First-principles data

[r2SCAN+D3(BJ)] Al1 As1 Ga2 P2 (space group I-4m2, #119), -1.5% biaxial strain in the (001) plane: volume = 20.7 Å³ per atom
[SOGGA] As1 Ga2 In1 N2 (space group P3m1, #156): volume = 16.1 Å³ per atom
[r²SCAN] Ba5 Bi2 O1 S1 (space group P4/mmm, #123): volume = 37.6 Å³ per atom
[vdW-DF2] Ni2GaZn (space group P63/mmc): volume = 14.5 Å³ per atom
[GGA-PBEsol] Al4 As1 Sb3 (space group P-4m2, #115): volume = 27.6 Å³ per atom
[GGA-PBEsol] Zr3TaNi2 (space group Fmm2): volume = 16.9 Å³ per atom
[HSE12] Au1 Pt5 (space group P4/mmm, #123): volume = 15.5 Å³ per atom
[GGA-PBEsol] Ba1 Sn16 Sr7 (space group Pm, #6): volume = 31.0 Å³ per atom